Calculated properties

According to DD-PBE0 on HSE06 geometries, the Sc_Al–Li_Al pair in wurtzite AlN (P63mc, hexagonal) (charge +1, spin 3/2, about Cs symmetry, nucleus: Al with 4 N at 1.87 to 1.89 Å, 3.81 Å from the atom with the most spin, mean of 2 alike) (remark: the isotropic part lacks core polarization) has a ²⁷Al isotropic hyperfine coupling constant of -8.60 MHz and an axial part b of the aluminum-27 hyperfine interaction (A∥ = A_iso + 2b) of 0.37 MHz. According to PBEsol, K hopping between interstitial positions in argutite (GeO2) (path: the lowest for long-range travel along one line, charge +1) (remark: not checked against measurements) has an activation barrier for hopping of 0.22 eV, a pressure derivative of the migration barrier, dE_m/dP of 1.1 Å³, a slope of migration energy vs. tensile biaxial strain in the (001) plane of -18 meV/%, a smallest signed change in migration barrier per unit tensile strain over all orientations, uniaxial stress along [100] of -27 meV/% and a largest (most positive) strain coefficient of the migration energy among orientations, under uniaxial tension along [100] of 18 meV/%. According to HSE06, the Si_Hf–C_O pair in HfO2 (Pca21, orthorhombic) (charge +1, spin 1/2, on the O site with 4 Hf at a mean 2.18 Å, about C1 symmetry, nucleus: O with 3 Hf at 2.02 to 2.14 Å, 3.14 Å from the atom with the most spin) (remark: the electron may be partly the host's own) has a ¹⁷O Fermi contact term of -7.68 MHz, an anisotropic part b of the ¹⁷O hyperfine interaction (A∥ = a_iso + 2b) of -3.10 MHz, an e²qQ/h for ¹⁷O of 1.26 MHz, a ηQ of 0.78, a spin density integrated over the atom's Voronoi cell of 0.024 electrons and an atomic s spin population ρs (PAW sphere) of 0.001 electrons. At the r²SCAN ΔSCF level, N on O's site next to a vacancy of O in rhombohedral LaAlO3 (R-3c) (charge +1, atom: Al with 4 O at 1.79 to 1.91 Å and 1 N at 1.86 Å, 1.9 Å from the defect) (remark: such values missed their lab check, which had only other elements) shows a ΔEB(Al 2p) relative to the perfect crystal of -0.41 eV, an initial-state term of ΔEB(Al 2p) (defective minus perfect crystal) of -0.26 eV and a final-state relaxation contribution to the Al 2p BE shift from the perfect-lattice value of -0.15 eV. According to ωB97X-D3(BJ), gaseous Ta(OH)2I3 has a net dipole moment of 0.47 D. According to r²SCAN+rVV10, the band of the symmetric Mo-C stretch of C bonded to three Mo and O (one mode per cell) at the reacting site after the step CoCp(CO)2 → Co(C5H5)(CO)* + CO* on bare Mo(110) surface (1.1 nm² cell) (remark: not checked against measurements; the product may have lower forms) has an infrared band strength per cell for out-of-plane polarisation of 0.0 km/mol. According to DD-PBE0 on HSE06 geometries, the W_Hf–C_O pair in ordered Hf0.5Zr0.5O2 (Pc, monoclinic) (polar orthorhombic phase, Hf and Zr in alternate (001) planes, charge -1, spin 1/2, on the O site with 1 Hf and 2 Zr at a mean 2.11 Å, about C1 symmetry, nucleus: W with 1 C at 1.79 Å and 5 O at 2.02 to 2.35 Å, part of the defect and with the most spin) has a spin density integrated over the atom's Voronoi cell of 0.811 electrons. At the optB88-vdW//rev-vdW-DF2 level, Si3H8* dissociation into SiH3SiH2* and SiH3* on the Si/Ti-terminated Ti5Si3(0001) surface (remark: not checked against measurements; the program warned about an electronic state) shows a reaction energy relative to isolated adsorbed species, without coadsorbate interactions of -2.00 eV. At the HSE06 on r²SCAN geometries level, cobalt on the silicon site at the undissociated 60° dislocation in Si (Fd-3m, cubic) (Burgers vector 1/2⟨110⟩, line along ⟨110⟩, glide plane (111), core structure: glide set, with a 5/7 ring and its core atoms paired along the line, one defect per 15.4 Å of line) (remark: the same calculation in r2SCAN missed its lab check) shows a defect–dislocation binding energy at EF = EV + 0.23 eV, positive for attraction of 1.91 eV and a defect–dislocation binding energy at EF = EV + 0.73 eV, positive for attraction of 1.69 eV. At the optB86b-vdW on r²SCAN geometries level, a Cu_Au center in AuAl2 (Fm-3m, cubic) (remark: not checked against measurements) shows a Cu impurity formation energy, referenced to bulk Cu and bulk Au of 0.82 eV. At the r²SCAN level, Pd at the Σ7 (321)[-111] symmetric tilt grain boundary in fcc Cu (one solute atom per 0.96 nm²) (remark: not checked against measurements) shows a surface binding energy of the solute relative to a substitutional site in bulk Cu, negative for binding, for the site inherited from the cleaved boundary of -0.12 eV. According to r²SCAN+rVV10, a Cr_i center in cristobalite-like GeSe2 (I-42d, tetragonal) (remark: this charge state isn't settled) has a nearest-neighbour distance dNN of Cr (neighbour: Se), charge +2 of 2.51 Å, a nearest-neighbour distance dNN of Cr (neighbour: Se), charge +1 of 2.55 Å, a nearest-neighbour distance dNN of Cr (neighbour: Se), charge 0 of 2.53 Å and a nearest-neighbour distance dNN of Cr (neighbour: Se), charge -3 of 2.40 Å. At the HSE06 on r²SCAN+rVV10 geometries level, a bilayer of H-MoSTe (S-Mo-Te from the bottom) in AbA BcB stacking (sites lettered from the bottom, anions in capitals) (remark: not checked against measurements; rough, as the gap is nearly or fully closed) shows a computed bandgap energy of 0.15 eV. According to LAK with a full core hole on r²SCAN geometries, an O atom (of a hydroxyl; neighbours Zn at 2.02 Å (which has 4 O), In at 2.12 Å (5 O); H at 0.978 Å; 0.98 Å from the defect) at interstitial H (charge +1; as a hydroxyl; nearest metals Zn at 2.4 Å, In at 2.4 Å, Zn at 2.6 Å, Ga at 2.7 Å and Zn at 2.9 Å) in amorphous In-Ga-Zn-O (In:Ga:Zn = 2:2:1) (1 eV broadening, energy scale calibrated to ZnO's measured peak) (remark: such values missed their lab check; a learned potential made the glass) has an O K-edge absorption onset at a cross section of 0.25 Mb of 533.16 eV, a spectral centroid Ec of the oxygen K-edge absorption in the range 528 to 548 eV of 539.10 eV, a X-ray absorption peak energy Ep (O K edge, 1st of 2 peaks) of 537.2 eV and an energy position of oxygen K-edge XANES peak 2 of 2 of 545.2 eV. According to r²SCAN+rVV10, a shorted capacitor of wurtzite Al0.67Sc0.33N (0001) between Ti-ended TiN(111) electrodes (8 cation planes thick, ordered alloy with zigzag chains of the rarer cation, rock-salt TiN strained to fit the film, abrupt single-domain model, with Nb in place of the metal of the electrode's first plane at its top interface, polarized away from the top interface, at the interface that the polarization points toward) (remark: not checked against measurements; the electrode is strained by up to 5.6%) has a distance along the interface normal from the film's last cations to the 1st electrode layer of 2.59 Å, a buckling of the first electrode layer of 0.24 Å, a QTAIM charge per unit area on the closer half of the electrode of -0.06 e/nm², an average Bader charge of the film's outermost N atoms of -2.23 e and a largest outward offset of the film's N from its terminal cation layer of -0.52 Å. At the r²SCAN+rVV10 level, the band of the Si-O stretch of O bonded to Ga and Si (mixed with the Ga-O stretch of O bonded to Ga and Si; 2 modes per cell) at the reacting site after the step O-H* + O-SiMe2(NMe2)* → (O)2SiMe2* + HNMe2 (earlier: SiMe2(NMe2)2 binds at O-H and loses NMe2 as HNMe2) on amorphous InGaZnO4 with a surface OH density of 6.9 nm⁻² (1.2 nm² cell) (remark: one small patch, and a learned potential made the glass; the product may have lower forms) shows an avg. bond length (stretching bonds) of 1.638 Å, a longitudinal interatomic force constant (Cartesian IFC) of the bond of 24.0 eV/Å² and a participation of the named motion in the band of 69 %. At the PBEsol level, wz-AlN:Zn,Hf with 16.7% Zn and 16.7% Hf as percentages of all cation sites ((0001) film at -2% biaxial strain, one quasi-random Al32Zn8Hf8N48 cell, lowest unconstrained path found for polarization reversal in 48 formula units) (remark: not checked against measurements) shows a polarization reversal barrier of 71.2 meV per formula unit. At the optB88-vdW//rev-vdW-DF2 level, the decomposition of surface-bound CHOH to surface-bound COH and H on Si-terminated ZrSi2(021) (c < a < b) (remark: the same calculation in rev-vdW-DF2 missed its lab check) shows a transition-state energy relative to the adsorbed reactant of 0.99 eV. According to HSE06 on r²SCAN geometries, a Ga atom (bonded to 5 O at 1.83 to 2.18 Å) in amorphous In-Ga-Zn-O (In:Ga:Zn = 1:4:1) (defect-free, quenched sample 5) (remark: such values missed their lab check; a learned potential made the glass) has a ⁷¹Ga quadrupolar coupling constant C_Q of 20.7 MHz. According to HSE06, F on C's site next to P on C's site in 4H-SiC (P63mc) (4H polytype, charge +1, spin 1/2, on the quasi-cubic site of C and the quasi-cubic site of C, about C1 symmetry, nucleus: C with 4 Si at 1.88 to 1.89 Å, 4.95 Å from the atom with the most spin) has a principal ¹³C hyperfine coupling constant of smallest magnitude of 23.8 MHz, a middle principal component of the carbon-13 HFC tensor (ordered by magnitude) of 23.9 MHz, a principal ¹³C hyperfine coupling constant of largest magnitude of 35.7 MHz and a core-polarization contribution to the ¹³C isotropic hyperfine coupling constant of -3.88 MHz. At the r²SCAN+rVV10 + harmonic transition-state theory on rescaled rev-vdW-DF2 geometries and vibrations level, outward diffusion of F at the Sc-terminated ScSi(010) surface (axes c < a < b, the most weakly bound atom of an adsorbed layer of 10.3 F atoms/nm² (6 per cell), with the others left on the surface, from its most stable site 2.15 to 4.3 Å deep to that up to 2.15 Å deep) (remark: not checked against measurements; a whole plane shifted sideways, so it may depend on the slab's size; the saddle leads to a state with a displaced host atom; the saddle leads to a state with another adatom moved) shows a base-10 logarithm of the rate constant in s⁻¹ at 200 °C of -2.9, a base-10 logarithm of the rate constant in s⁻¹ at 300 °C of -0.1 and a base-10 logarithm of the rate constant in s⁻¹ at 400 °C of 1.8. At the r²SCAN+rVV10 level, ZnEt2 adsorbed on GaAs(100)-(2×2), ending in As dimers with one H each (coverage 0.78 per nm², intact) shows an energy cost of deforming the surface to its adsorbed geometry of 0.01 eV, a ΔE_def of the adsorbate of 0.05 eV, an interaction energy of the deformed adsorbate and surface of -0.79 eV and a nonlocal dispersion contribution to the adsorption energy of -0.43 eV. According to HSE06, an O vacancy with added 2 H near the interface of amorphous Hf0.5Zr0.5O2 on amorphous SiO2 (1.2 Å into the amorphous Hf0.5Zr0.5O2 from interface 1) (remark: one site in one model; not checked against measurements) has a binding energy relative to 2 separated H interstitials 4.5 Å deep in amorphous Hf0.5Zr0.5O2 (positive for binding), with the Fermi level at the a-Hf0.5Zr0.5O2 CBM of -4.75 eV. According to r²SCAN ΔSCF on r²SCAN+rVV10 geometries, a surface O atom (bonded to Si, and to Ge of the adsorbate; 0.1 Å above the adsorbate-free surface's top heavy atom) beside the adsorbed product of the step O-Ge(OEt)3* + Sb(SiMe3)3 → O-Ge(OEt)2(Sb(SiMe3)2)* + SiMe3(OEt) (earlier: Ge(OEt)4 binds at O-H and loses OEt as EtOH) on α-cristobalite SiO2(101) with 4.9 Q³ silanols/nm² (coverage 0.61 per nm²) (remark: its lab check passed, but had no case like this; the product may have lower forms; less sure, as electrons probably drifted into a level that the hole pulls down) has an EB(O 1s) (adsorbate-free surface E_vac = 0, calibrated to one experimental line) of 537.22 eV, an O 1s CLS relative to the substrate component of -0.76 eV and a final-state contribution to the O 1s core-level shift relative to the substrate peak of -0.71 eV.